Simulation summary

Compound & Symmetry & Method & Atomic volume [Å^3/atom] \\
\hline
ZrHf$_{5}$N$_{2}$ & C2 & DFT (r2SCAN) & 17.4 \\